First-principles data

formula & symmetry & case & method & remark & result \\
\hline
bilayer of GaSe-type Ga2SSe (S-Ga-Ga-Se from the bottom) on HfS2 midway between AbC AccA and AbC BaaB stacking & - & stacking notation starts at the bottom, capitals mark anions, common in-plane lattice imposed on the layers & optB86b-vdW & not checked against measurements & dipole potential step (upper vacuum relative to lower vacuum) 264.2 mV \\
AlIr & Pm-3m & rhenium diffusing by the vacancy mechanism, replacing iridium, with an iridium-site vacancy as its partner & DFT (r2SCAN) & not checked against measurements; the ideal crystal is unstable in this method; an upper bound; activation energies built on it missed their lab check & E$_m$ (3D) 5.78 eV; maximum saddle-point energy of the dopant-moving jumps, with the lowest dopant–vacancy pair as zero 5.61 eV \\
Cl-covered Ge(001)-2×1 & - & reaction BH3(g) + Cl* → BH2* + HCl(g) (exchange with a surface group; the two bonds swap partners) at a surface Ge atom, 2.56 nm² surface cell & RPBE//r2SCAN+rVV10 & not checked against measurements & precursor-state adsorption energy before reaction (negative = bound) 0.19 eV; energy change on going from the separated reactants to the separated products 0.16 eV \\
hexagonal La$_2$O$_3$ & - & carbon incorporated on the oxygen sublattice (C$_\text{O}$), total magnetic moment 0 μB for q = +6 and 1 μB for q = +5, metastable configuration at q = +6 & DD-r2SCAN & one charge is never the lowest (negative U); an unsure charge correction; the host also self-traps holes; such barriers missed their lab check, and real ones can be far lower & classical hole-capture energy barrier from the crossing of the configuration-coordinate curves, initial charge +5 0.10 eV; ΔE$_b$ for h⁺ capture (Marcus), initial charge state +5 0.19 eV \\